Calculated properties

r2SCAN-D4/SMD//B3LYP-D4 predicts that the scission of the Si-N bond of SiF₃-NHSiH₃ (a Si3N4 model cluster) by HF₂⁻ in aqueous solution (2 further explicit waters, etchant at 1 mol/L, associative path) (remark: this method missed its lab check) has a ΔGRC relative to isolated reactants (T = 25 °C) of 16.2 kJ/mol, a G(TS1) − G(separated reactants) for Si–F bond formation with H transfer at 25 °C of 16.6 kJ/mol, a ΔG of the first intermediate (adduct) vs. separated reactants at 25 °C of -22.1 kJ/mol, a Gibbs free energy change from the separated reactants to the second intermediate, an adduct, at 25 °C of -8.4 kJ/mol, a Gibbs free energy of the third intermediate (adduct) relative to the separated reactants at 25 °C of -61.3 kJ/mol and a ΔG‡ of TS4 (Si–N bond scission) measured from the separated reactants at 25 °C of -30.0 kJ/mol. r2SCAN predicts that a Zn atom (neighbours O at 1.92, 1.98 and 2.14 Å; H at 1.64 Å; nearest metal Zn at 2.72 Å; 1.64 Å from the defect) at an O vacancy with one H 4.2 Å away (charge -1; as H on metal; the missing O was bonded to 2 In, 1 Ga and 1 Zn; the metals nearest to the vacant site are In at 1.6 Å, In at 2.0 Å, Zn at 2.2 Å, Ga at 3.3 Å and Ga at 3.4 Å) in amorphous InGaZnO4 (remark: such values missed their lab check; a learned potential made the glass; metals trap two of the electrons, and in HSE06 such forms are almost never as stable as charge +1; the sign means little, as η is near 1) has a ⁶⁷Zn C_Q of 22.5 MHz and an EFG tensor asymmetry of 0.95. PBEsol predicts that (In, Ta) co-doped SrZrO₃ perovskite (1 In and 1 Ta on Zr sites per 8 f.u.) (lowest arrangement found, stress-free, space group P-1) (remark: not checked against measurements) has a lowest zone-centre optical mode frequency (40-atom cell, LO–TO splitting neglected) of 66 cm⁻¹ and a Gamma-point frequency of the top optical branch (40-atom cell, nonanalytic term omitted) of 789 cm⁻¹. TASK predicts that a Ga-site vacancy close to the interface of Si₃N₄ on the polar Al₀.₂₅Ga₀.₇₅N faces (3.9 Å into the Al0.25Ga0.75N from interface 2, the N face, (000-1), of Al0.25Ga0.75N against Si3N4, at a site bonded to 4 N) (remark: one site in one model; a nearby site is lower; a lower state of another sort isn't counted; the same calculation in HSE06 missed its lab check) has a 0/-1 trap level above the Al₀.₂₅Ga₀.₇₅N valence band edge of 1.17 eV. r2SCAN gives boron hopping between interstitial positions in pentatitanium trisilicide [P6₃/mcm] (at the highest saddle for diffusion along [001], B next to 3 Ti and 1 Si) a partial charge on boron from Bader analysis of -1.53 e and a B Bader volume of 16.1 Å³. rev-vdW-DF2 gives Zr(MeCp)2(CH3) adsorbed on Al-terminated D023-ZrAl3(110) (remark: some starts fell apart, so it may be short-lived) a Bader net charge Q_ads of -0.17 e, a ΔΦ upon adsorption (1 adsorbate per 2.45 nm²) of -0.65 eV and an upper end of the adsorbate's harmonic vibrational spectrum of 3152 cm⁻¹. PBEsol on HSE06 geometries gives Ni on Mg's site in MgO [Fm-3m] (charge +1, spin 1/2, about D4h symmetry, nucleus: Mg with 6 O at 2.08 to 2.11 Å, 4.23 Å from the atom with the most spin, mean of 2 alike) (remark: the isotropic part lacks core polarization) a ²⁵Mg isotropic hyperfine coupling constant of -2.82 MHz and an anisotropic ²⁵Mg hyperfine coupling constant b (A∥ = a + 2b) of -0.40 MHz. PBEsol gives zinc telluride [F4̄3m] a direction-independent on-site spring constant k of tellurium of 7.6 eV/Å². harmonic transition-state theory on RPBE//rev-vdW-DF2 predicts that the reaction CH3OH* → CH2OH* + H* on Mo(110) precovered with 10.7 O per nm² (1.12 nm² cell) (remark: the layer has a lower arrangement that the search missed) has a log₁₀ of the forward rate constant kf (s⁻¹) at 200 °C of -1.0, a log₁₀ of the forward rate constant kf (s⁻¹) at 300 °C of 1.3 and a log₁₀ of the forward rate constant kf (s⁻¹) at 400 °C of 2.9. r2SCAN predicts that cleavage through a sheet of Os on Ru sites in the (0001) plane of Ru [P63/mmc] (3.95 Os per nm² or 1 per 4 primitive cells of the plane, neutral cell, cut between atomic planes 2.13 Å apart) (remark: this method missed its lab check) has a change in relaxed work of separation per Os atom (bulk-to-surface segregation energy, negative if embrittling) of 0.13 eV and a relaxed (W_sep − W_sep,pure)/W_sep,pure of 1.5 %. HSE06 on r2SCAN geometries gives a Ga atom (bonded to 4 O; 3.49 Å from the defect) at interstitial H (charge -1; as a hydroxyl; nearest metals Ga at 2.3 Å, Zn at 2.5 Å, In at 2.6 Å, Ga at 3.1 Å and In at 3.1 Å) in amorphous oxide with a metal composition of In:Ga:Zn = 2:3:1 (remark: such values missed their lab check; a learned potential made the glass; metals trap two of the electrons, and in HSE06 such forms are almost never as stable as charge +1; includes a lasting rearrangement of the glass) a ⁷¹Ga C_Q of 25.6 MHz. HSE06 ΔSCF on r2SCAN+rVV10 geometries predicts that a Zr atom (in C4H12N2Zr; bonded to 2 N, and to 3 O of the surface) of the adsorbed product of the step O-H* + O-Zr(NMe2)3* → (O)2Zr(NMe2)2* + HNMe2 (earlier: Zr(NMe2)4 binds at O-H and loses NMe2 as HNMe2) on hydroxylated (0001) surface of hexagonal La₂O₃ with 10.0 OH groups per nm² (coverage 0.83 per nm²) (remark: its lab check passed, but had no case like this; one of several forms of this termination; the surface is metastable, as it has a lower form; its calibration, in a metal, may not carry over; the product may have lower forms; a little less sure, as it converged slowly; less sure for a transition metal in a compound) has a Zr 3d5/2 BE (vs. E_vac of the adsorbate-free surface, one-point calibration to experiment) of 183.71 eV. binary-encounter-Bethe (BEB) theory on G0W0 levels//ωB97X-D3(BJ) gives gaseous CoH(CO)3 (name: tricarbonylhydridocobalt) (remark: not checked against measurements) a total electron ionization cross section at 8 eV of 0.0234 Å², a total electron ionization cross section at 10 eV of 0.349 Å², a total electron ionization cross section at 12 eV of 0.856 Å², a total electron ionization cross section at 15 eV of 1.65 Å², a total electron ionization cross section at 20 eV of 3.76 Å² and a total electron ionization cross section at 30 eV of 7.75 Å². HSE06 on r2SCAN geometries predicts that In_Cd-doped wurtzite CdS (P63mc, 2.78% of Cd sites, 5.5×10²⁰ cm⁻³) (periodic array of neutral dopants, at the undoped r2SCAN+rVV10 lattice, no spin-orbit coupling) (remark: not checked against measurements) has a penetration of the Fermi level into the rigid conduction band of the undoped host filled with as many electrons of 0.954 eV and a g(EF) of the undoped host in the rigid-band model at equal electron concentration of 1.2e+21 per eV per cm³. B3LYP-D4/C-PCM gives TS3 of the acid hydrolysis of the Ge-O bond in Ge(OH)₃-OGe(OH)₃ (a GeO₂ cluster model) with H₃O⁺ in water (6 further explicit waters, etchant at 1 mol/L, associative path; at this point: H transfer) a distance between the central Ge and the leaving O of 2.024 Å and a magnitude of the imaginary wavenumber of 604 cm⁻¹. r2SCAN molecular dynamics predicts that a recoil event initiated on the gallium sublattice of gallium nitride [P6₃mc] (wurtzite structure, bonded to 4 N, 192-atom cell at 0 K, kicked along [0.91 -0.22 -0.69 -1], 48° from pointing at a bonded neighbour, on a line that passes 0.9 Å from the N atom 4.5 Å ahead, one trajectory after a recoil of 29.7 eV) has a PKA displacement magnitude Δr(t = 6.21 fs) of 0.55 Å, a PKA displacement magnitude Δr(t = 8.72 fs) of 0.77 Å, a PKA displacement magnitude Δr(t = 11.3 fs) of 0.98 Å, a PKA displacement magnitude Δr(t = 18.16 fs) of 1.50 Å, a PKA displacement magnitude Δr(t = 25.73 fs) of 2.02 Å and a PKA displacement magnitude Δr(t = 38.07 fs) of 2.73 Å. G0W0@ωB97X-D3(BJ)//ωB97X-D3(BJ) predicts that gaseous SnF4(OMe2) (name: (dimethyl ether)tetrafluorotin) (remark: not checked against measurements) has a binding energy of occupied level 14 counted down from the HOMO, degenerate levels counted once of 19.2 eV, a binding energy of occupied level 15 counted down from the HOMO, degenerate levels counted once of 23.1 eV, a binding energy of occupied level 16 counted down from the HOMO, degenerate levels counted once of 25.1 eV, a binding energy of occupied level 17 counted down from the HOMO, degenerate levels counted once of 34.2 eV, a binding energy of occupied level 18 counted down from the HOMO, degenerate levels counted once of 35.1 eV and a binding energy of occupied level 19 counted down from the HOMO, degenerate levels counted once of 36.1 eV. r2SCAN+rVV10//rev-vdW-DF2 predicts that the reaction SiH3CH3* → CH3* + SiH3* on Ni/Si-terminated NiSi(111) precovered with 1.9 (EtCp) per nm² (1.54 nm² cell) (remark: the same calculation in rev-vdW-DF2 missed its lab check on clean surfaces' barriers; only an estimate, as no saddle converged) has an activation energy from the adsorbed reactant of 0.82 eV, an Ea of the reverse step, with the products adsorbed apart as the reference of 2.11 eV and an ETS relative to the gas-phase reactant of 0.40 eV. LC-ωPBE-D3(BJ)/SMD//B3LYP-D4 gives the transformation of HF plus Sn(OH)₃(OSnF₃) into SnF₄ plus Sn(OH)₄ under aqueous conditions (undissociated molecules at 1 mol/L in pure water, no explicit solvent) (remark: checked against only a few measurements; the continuum hydrates HF too weakly) a ΔG_rxn at 25 °C of -8.9 kJ/mol. HSE06 gives substitutional magnesium on the silicon site neighboring a carbon antisite on the silicon site in 4H-silicon carbide (in its lowest form at each charge) (remark: not checked against measurements) a formation enthalpy change ΔHf of the defect (q = -1, EF = E_VBM) at -1.5% hydrostatic volumetric strain of -58 meV, a formation enthalpy change ΔHf of the defect (q = -1, EF = E_VBM) at +1.5% hydrostatic volumetric strain of 51 meV, a change in defect formation energy at -2% biaxial strain in the (001) plane for charge state -1, with the Fermi level at the VBM of -239 meV, a change in defect formation energy at +2% biaxial strain in the (001) plane for charge state -1, with the Fermi level at the VBM of -36 meV, a ΔE_form (-1% strain, uniaxial stress ∥ [100], q = -1, EF at VBM, most stable orientation) of -125 meV and a ΔE_form (+1% strain, uniaxial stress ∥ [100], q = -1, EF at VBM, most stable orientation) of -44 meV. TASK gives C on Si's site with added H near the interface of nitrided SiO2 on the polar faces of 4H-SiC (3.2 Å into the 4H-SiC from interface 1, the Si face, (0001), of 4H-SiC against nitrided SiO2) (remark: one site in one model; shallow levels aren't counted; the passivant doesn't stay bonded at the defect) an equilibrium charge state for EF = E_VBM of 4H-SiC of 1 e and a stable charge state at the CBM of 4H-SiC of -1 e. r2SCAN gives a Ga atom (with a share of the trapped electrons; neighbours O at 1.84, 1.86 and 1.94 Å; nearest metal In at 2.58 Å; 1.94 Å from the defect) at an O vacancy holding one H (charge -1; as H on metal; the missing O was bonded to 2 In and 2 Ga; nearest metals In at 1.9 Å, Ga at 1.9 Å, Ga at 2.1 Å, In at 2.6 Å and Ga at 3.5 Å) in amorphous oxide of In and Ga in the atomic ratio 2:1 (remark: such values missed their lab check; a learned potential made the glass; metals trap two of the electrons, and in HSE06 such forms are almost never as stable as charge +1) a ⁷¹Ga C_Q of 15.0 MHz and an EFG tensor asymmetry of 0.35. PBEsol on HSE06 geometries predicts that substitutional zirconium on the aluminum site neighboring substitutional gallium on the aluminum site in wurtzite aluminum nitride [P6₃mc] (charge 0, spin 1/2, about Cs symmetry, nucleus: N with 3 Al at 1.85 to 1.87 Å and 1 Zr at 2.14 Å, 2.14 Å from the atom with the most spin) has an isotropic ¹⁴N hfcc of 0.22 MHz, a ¹⁴N anisotropic hyperfine constant b (A∥ = a + 2b) of 1.89 MHz and a Voronoi atomic spin population ρ of 0.052 electrons. r2SCAN gives a Si vacancy defect near the (001) Si/Si₂N₂O interface (0.9 Å into the Si from interface 2, at a site bonded to 1 N + 1 O + 2 Si, Fermi level at the VBM of Si, against Si) (remark: one site in one model; includes a wider rearrangement of the stack; not checked against measurements) a formation energy for a defect charge of -2 of 4.15 eV. DD-r2SCAN gives tin on a lattice site neighboring magnesium on a lattice site in cubic diamond (carbon) (in its lowest form at each charge) an ε(1-/0) − Ev of 4.87 eV, a dε(0/-1)/dP, referenced to the VBM of 10 meV/GPa and a d(EC − ET)/dp, 0/-1 level of -4 meV/GPa. G0W0@r2SCAN + r2SCAN relaxation energies predicts that substitutional platinum on the boron site in cubic boron nitride (remark: not converged with the cell's size; spin-orbit coupling matters here, and is left out; less sure for a partly filled d or f shell; a charge may not be stable; an unsure finite-size correction; the host's gap may be too narrow; not checked against measurements) has an ε(3-/2-) − Ev of 6.16 eV. HSE06 on r2SCAN+rVV10 geometries gives a free-standing (100) film of 8 cation layers cut from tetragonal (P42/nmc) Hf0.5Zr0.5O2 (indexed on a 3.6 × 3.6 × 5.2 Å cell, Hf and Zr in alternate planes, at -3% biaxial strain, bare) (remark: not checked against measurements; the film left that phase as it relaxed, and what it became depends on the search; the k-mesh can miss a band edge) an IP (average of both sides) of 6.80 eV and a mean electron affinity of the two faces of 1.96 eV. HSE06 predicts that a near-interface V_As in a pseudomorphic In₀.₅Al₀.₅As/In₀.₅Ga₀.₅As(001) heterostructure (9.5 Å into the In0.5Ga0.5As from interface 2, at a site bonded to 2 Ga + 2 In) (remark: one site in one model) has an integrated spin density in charge state +2 of 1 μ_B, a closest In–In distance across the vacancy at charge +2 of 3.87 Å and a largest atomic Hirshfeld spin population, on In, charge state +2 of 0.24 μ_B. r2SCAN gives an O atom (bonded to 1 Ga and 2 Zn; to 2 Ga and 2 Zn without the defect; 3.68 Å from the defect) at interstitial H (charge +1; as a hydroxyl; nearest metals Zn at 2.3 Å, Ga at 2.4 Å, Ga at 2.9 Å, Zn at 3.0 Å and Ga at 3.1 Å) in amorphous oxide of Ga and Zn in the atomic ratio 2:1 (remark: such values missed their lab check; a learned potential made the glass; includes a lasting rearrangement of the glass) a NQCC C_Q for ¹⁷O of -3.66 MHz and an EFG tensor asymmetry of 0.75. r2SCAN+rVV10 gives wurtzite Zn0.67Mg0.33O with La on 4.17% of the cation sites and compensating vacancies on 2.08% of the cation sites (stress-free, one quasi-random Zn29Mg16La2O48 cell) (remark: not checked against measurements) an open-circuit LA velocity along c, vL^D of 6.37 km s⁻¹. r2SCAN predicts that sodium and gallium co-doped zinc blende ZnO, 8.33 at.% Na and 8.33 at.% Ga on the cation sublattice (stress-free, one quasi-random Zn40Na4Ga4O48 cell) (remark: not checked against measurements) has a lattice constant a of 4.579 Å. LDA gives antipolar Pbca Hf₀.₅Zr₀.₅O₂ co-doped with 3.12% Al and 3.12% Sc on the cation sublattice and charge-compensated by 1.56% vacancies on the O sublattice (stress-free, one quasi-random Hf15Zr15AlScO63 cell) (remark: not checked against measurements) a calculated E_gap (counting any defect levels) of 3.72 eV.